First-principles data

According to r²SCAN+rVV10, Ce-alloyed polar Pca2₁ ZrO2 with Ce on 6.25% of cation sites ((111) film, biaxial strain ε = -1%, one quasi-random cation arrangement in a Zr30Ce2O64 cell) has a Q_Bader(Ce), mean of 2.41 e, a Q_Bader(Zr), mean of 2.69 e and a Q_Bader(O), mean of -1.34 e.
According to r²SCAN+rVV10, polar orthorhombic (Pca21) Hf0.5Zr0.5O2 with Ce on 6.25% of the cation sites (clamped to the polar phase's (001) plane at -3% biaxial strain, in its own lowest orientation, one quasi-random Hf15Zr15Ce2O64 cell) has a Q_Bader(Ce), mean of 2.41 e, a Q_Bader(Hf), mean of 2.73 e, a Q_Bader(Zr), mean of 2.69 e and a Q_Bader(O), mean of -1.34 e.
At the r²SCAN+rVV10 level, Ce-doped monoclinic HfO2 (P21/c) with 6.25% of cation sites substituted (εxx = εyy = -3% referred to the polar phase's (001) plane, this phase's own lowest-energy orientation, one SQS realization, Hf30Ce2O64) shows a Q_Bader(Ce), mean of 2.40 e, a Q_Bader(Hf), mean of 2.71 e and a Q_Bader(O), mean of -1.35 e.